When W3Zn2CdIn6 [Fmmm] is calculated with PBEsol, the θ_D from elastic constants is 321.2 K.
We ran PBEsol on Al4N3P [I-42m] and found that its atomic volume is 12.5 A^3/atom.